First-principles data

When solid Tb(diglyme)(hfac)3 (molecular crystal, space group Pna21, 4 formula units per primitive cell) is calculated with rev-vdW-DF2, the mean bond length ⟨d(Tb–O)⟩ is 2.418 angstrom, the closest intermolecular F···F contact is 2.69 angstrom, the shortest intermolecular F···H distance is 2.49 angstrom and the closest intermolecular C···C contact is 3.44 angstrom.